Computed values

LaZnSbO(102) surface (No. 129) by DFT (r2SCAN) => adsorption energy of whole H2 in r2SCAN -0.09 eV
rutile-type zirconium dioxide(110) surface by DFT (r2SCAN) => adsorption energy of whole H2 in r2SCAN -0.22 eV
eta-Ti3Cu3O(111) surface by DFT (r2SCAN) => adsorption energy of whole H2 in r2SCAN -0.38 eV
titanium dioxide-II(111) surface (No. 60) by DFT (r2SCAN) => adsorption energy of whole H2 in r2SCAN -0.16 eV